Computed values

crystal & space group & functional & result & measured \\
\hline
Mn(CO$_{3}$)$_{2}$ (manganese(IV) carbonate) & P2$_{1}$/c, #14 & r2SCAN+U shifted to the HSE06 gap & refractive index at long wavelengths 2.17; electronic permittivity 4.71; refractive index at 589 nm 2.35; birefringence at long wavelengths 0.355; birefringence at 589 nm 0.414; Abbe number 6.9 & - \\
NaCa$_{2}$AcO$_{4}$ & I4/mmm, #139 & r2SCAN shifted to the HSE06 gap & refractive index at long wavelengths 1.84; electronic permittivity 3.39; refractive index at 589 nm 1.87; birefringence at long wavelengths 0.005; birefringence at 589 nm 0.006; Abbe number 40 & - \\
In$_{3}$AsS$_{3}$ & Cm, #8 & r2SCAN+rVV10 shifted to the HSE06 gap & refractive index at long wavelengths 2.56; electronic permittivity 6.57; refractive index at 589 nm 2.83; birefringence at long wavelengths 0.006; birefringence at 589 nm 0.234; onset of direct absorption at 1 per μm 1.47 eV & - \\
GaOF & Fddd, #70 & r2SCAN shifted to the HSE06 gap & refractive index at long wavelengths 1.77; electronic permittivity 3.12; refractive index at 589 nm 1.79; birefringence at long wavelengths 0.021; birefringence at 589 nm 0.021; Abbe number 52 & - \\
Rb$_{2}$SrCd$_{2}$Te$_{4}$ & C2/m, #12 & r2SCAN+rVV10 shifted to the HSE06 gap & refractive index at long wavelengths 2.37; electronic permittivity 5.59; refractive index at 589 nm 2.61; birefringence at long wavelengths 0.063; birefringence at 589 nm 0.045; onset of direct absorption at 1 per μm 2.30 eV & - \\
SrSeO$_{4}$ (strontium selenate) & P2$_{1}$/c, #14 & r2SCAN shifted to the HSE06 gap & refractive index at long wavelengths 1.71; electronic permittivity 2.93; refractive index at 589 nm 1.73; birefringence at long wavelengths 0.048; birefringence at 589 nm 0.051; Abbe number 59 & - \\
CdGa$_{2}$Br$_{2}$Cl$_{6}$ & P-3, #147 & r2SCAN+rVV10 shifted to the HSE06 gap & refractive index at long wavelengths 1.77; electronic permittivity 3.14; refractive index at 589 nm 1.81; birefringence at long wavelengths 0.067; birefringence at 589 nm 0.077; Abbe number 31 & - \\
Rb2UF6 (rubidium uranium fluoride) & Cmcm & r2SCAN+U shifted to the HSE06 gap & refractive index at long wavelengths 1.52; electronic permittivity 2.31; refractive index at 589 nm 1.53; birefringence at long wavelengths 0.012; birefringence at 589 nm 0.010; Abbe number 63 & Rb2UF6 (phase not stated): refractive index = 1.477 (middle principal value) \\
AgWO$_{4}$ & P2/c, #13 & r2SCAN shifted to the HSE06 gap & refractive index at long wavelengths 3.09; electronic permittivity 9.55; refractive index at 589 nm 2.04; birefringence at long wavelengths 0.856; birefringence at 589 nm 1.021; onset of direct absorption at 1 per μm 1.50 eV & - \\
LiP$_{4}$N$_{7}$ & C2/c, #15 & r2SCAN shifted to the HSE06 gap & refractive index at long wavelengths 1.99; electronic permittivity 3.96; refractive index at 589 nm 2.02; birefringence at long wavelengths 0.051; birefringence at 589 nm 0.056; Abbe number 47 & - \\
K$_{4}$NdAc$_{3}$S$_{8}$ & R-3m, #166 & r2SCAN+rVV10 shifted to the HSE06 gap & refractive index at long wavelengths 2.10; electronic permittivity 4.40; refractive index at 589 nm 2.19; birefringence at long wavelengths 0.101; birefringence at 589 nm 0.123; Abbe number 16 & - \\
C12H14Cl2 & P21/c & r2SCAN+rVV10 shifted to the HSE06 gap & refractive index at long wavelengths 1.91; electronic permittivity 3.65; refractive index at 589 nm 2.07; birefringence at long wavelengths 0.588; birefringence at 589 nm 0.844; Abbe number 5.6 & - \\
Mg(NO$_{3}$)$_{2}$·6H$_{2}$O & P2$_{1}$/c, #14 & r2SCAN+rVV10 shifted to the HSE06 gap & refractive index at long wavelengths 1.51; electronic permittivity 2.27; refractive index at 589 nm 1.52; birefringence at long wavelengths 0.193; birefringence at 589 nm 0.205; Abbe number 51 & refractive index = 1.344 (at 589 nm, least principal value) \\
K$_{2}$SeS$_{2}$ & Cmc2$_{1}$, #36 & r2SCAN+rVV10 shifted to the HSE06 gap & refractive index at long wavelengths 2.17; electronic permittivity 4.71; refractive index at 589 nm 2.44; birefringence at long wavelengths 0.539; birefringence at 589 nm 0.802; onset of direct absorption at 1 per μm 2.05 eV & - \\
CsDySnBr$_{6}$ & P312, #149 & r2SCAN+rVV10 shifted to the HSE06 gap & refractive index at long wavelengths 1.87; electronic permittivity 3.50; refractive index at 589 nm 1.94; birefringence at long wavelengths 0.048; birefringence at 589 nm 0.064; Abbe number 17 & - \\
Sr$_{2}$CuReN$_{4}$ & P2$_{1}$/m, #11 & r2SCAN shifted to the HSE06 gap & refractive index at long wavelengths 2.59; electronic permittivity 6.70; refractive index at 589 nm 2.87; birefringence at long wavelengths 0.137; birefringence at 589 nm 0.182; onset of direct absorption at 1 per μm 2.03 eV & - \\
MgNiW$_{2}$O$_{8}$ & P1, #1 & r2SCAN+U shifted to the HSE06 gap & refractive index at long wavelengths 2.12; electronic permittivity 4.50; refractive index at 589 nm 2.18; birefringence at long wavelengths 0.136; birefringence at 589 nm 0.152; Abbe number 27 & - \\
BaCa$_{2}$(AsO$_{4}$)$_{2}$ & R-3, #148 & r2SCAN shifted to the HSE06 gap & refractive index at long wavelengths 1.79; electronic permittivity 3.20; refractive index at 589 nm 1.81; birefringence at long wavelengths 0.002; birefringence at 589 nm 0.002; Abbe number 54 & - \\
Ca$_{3}$BCNBr$_{2}$ & Pnma, #62 & r2SCAN shifted to the HSE06 gap & refractive index at long wavelengths 2.07; electronic permittivity 4.27; refractive index at 589 nm 2.16; birefringence at long wavelengths 0.182; birefringence at 589 nm 0.240; Abbe number 15 & - \\
LiCa$_{2}$CoN$_{2}$ & P4$_{2}$/mnm, #136 & r2SCAN shifted to the HSE06 gap & refractive index at long wavelengths 2.48; electronic permittivity 6.16; refractive index at 589 nm 2.87; birefringence at long wavelengths 0.029; birefringence at 589 nm 0.074; onset of direct absorption at 1 per μm 2.29 eV & - \\
La$_{4}$Si$_{2}$O$_{7}$Se$_{3}$ & I4$_{1}$/amd, #141 & r2SCAN shifted to the HSE06 gap & refractive index at long wavelengths 2.23; electronic permittivity 4.98; refractive index at 589 nm 2.33; birefringence at long wavelengths 0.017; birefringence at 589 nm 0.017; Abbe number 17 & - \\
CaSiP$_{2}$ & I-42d, #122 & r2SCAN shifted to the HSE06 gap & refractive index at long wavelengths 2.91; electronic permittivity 8.47; refractive index at 589 nm 3.22; birefringence at long wavelengths 0.175; birefringence at 589 nm 0.183; onset of direct absorption at 1 per μm 2.81 eV & - \\
Tl$_{3}$ZrF$_{7}$ & R3m, #160 & r2SCAN shifted to the HSE06 gap & refractive index at long wavelengths 1.78; electronic permittivity 3.17; refractive index at 589 nm 1.82; birefringence at long wavelengths 0.051; birefringence at 589 nm 0.063; Abbe number 28 & - \\
CaMg2MnH8 & P-3m1, no. 164 & r2SCAN shifted to the HSE06 gap & refractive index at long wavelengths 2.04; electronic permittivity 4.15; refractive index at 589 nm 2.14; birefringence at long wavelengths 0.077; birefringence at 589 nm 0.145; onset of direct absorption at 1 per μm 2.79 eV & - \\
Pu$_{3}$TeBr$_{7}$ & P3m1, #156 & r2SCAN+rVV10 shifted to the HSE06 gap & refractive index at long wavelengths 1.97; electronic permittivity 3.90; refractive index at 589 nm 2.07; birefringence at long wavelengths 0.150; birefringence at 589 nm 0.216; onset of direct absorption at 1 per μm 2.73 eV & - \\
SrTiTeO$_{6}$ & P-31c, #163 & r2SCAN shifted to the HSE06 gap & refractive index at long wavelengths 1.90; electronic permittivity 3.63; refractive index at 589 nm 1.94; birefringence at long wavelengths 0.109; birefringence at 589 nm 0.122; Abbe number 31 & - \\
C$_{18}$H$_{24}$O$_{2}$ & P-1, #2 & r2SCAN+rVV10 shifted to the HSE06 gap & refractive index at long wavelengths 1.76; electronic permittivity 3.11; refractive index at 589 nm 1.82; birefringence at long wavelengths 0.330; birefringence at 589 nm 0.398; Abbe number 16 & - \\
CsPuHCl6 & P1 & r2SCAN+rVV10 shifted to the HSE06 gap & refractive index at long wavelengths 1.72; electronic permittivity 2.95; refractive index at 589 nm 1.76; birefringence at long wavelengths 0.100; birefringence at 589 nm 0.110; onset of direct absorption at 1 per μm 2.78 eV & - \\
Fe$_{7}$O$_{2}$F$_{14}$ & P-1, #2 & r2SCAN+U shifted to the HSE06 gap & refractive index at long wavelengths 1.71; electronic permittivity 2.91; refractive index at 589 nm 1.71; birefringence at long wavelengths 0.149; birefringence at 589 nm 0.246; onset of direct absorption at 1 per μm 1.65 eV & - \\
AuV$_{2}$O$_{6}$ & P-1, #2 & r2SCAN+U shifted to the HSE06 gap & refractive index at long wavelengths 2.58; electronic permittivity 6.67; refractive index at 589 nm 2.52; birefringence at long wavelengths 0.869; birefringence at 589 nm 1.114; onset of direct absorption at 1 per μm 1.67 eV & - \\
CsNaSnBr$_{6}$ & P312, #149 & r2SCAN+rVV10 shifted to the HSE06 gap & refractive index at long wavelengths 1.74; electronic permittivity 3.03; refractive index at 589 nm 1.79; birefringence at long wavelengths 0.003; birefringence at 589 nm 0.008; Abbe number 18 & - \\
VSeBr & C2/m, #12 & r2SCAN+rVV10 shifted to the HSE06 gap & refractive index at long wavelengths 2.80; electronic permittivity 7.81; refractive index at 589 nm 3.05; birefringence at long wavelengths 0.390; birefringence at 589 nm 0.957; onset of direct absorption at 1 per μm 1.38 eV & - \\